DFT results

CrRh2Te4 [C2/m, no. 12] by MACE-MPA-0 (machine-learned potential) -> volume per atom 23.0 Å3/atom
(110) Ca2CdAsBi surface [Cmc21, no. 36], 8.6 Å thick by r2SCAN meta-GGA -> valence band maximum below the vacuum level 3.18 eV
Ca4H2F2Br3Cl [Fmm2, no. 42] by SevenNet-0+D3(BJ) (machine-learned potential) (remark: doubtful: it relaxed to a cell whose proportions differ from the given one's by over 8%) -> E_form -2.38 eV per atom
LaZrSbO6 [P312, no. 149], oxygen-site nitrogen (N_O), with 16.7% nitrogen by r2SCAN+D3(BJ) -> total magnetic moment per cell 1 Bohr magnetons, largest single-site spin moment (m_max) 0.723 Bohr magnetons